crystal	symmetry	case	functional	remark	net moment [μB/atom]
graţianite (MnBi₂S₄)	-	ferromagnetic	WC	-	0.71
HfMn₂Cu₃	P4/mmm	-	HSE03	doubtful: it relaxed to a cell whose proportions differ from the given one's by over 8%	0.10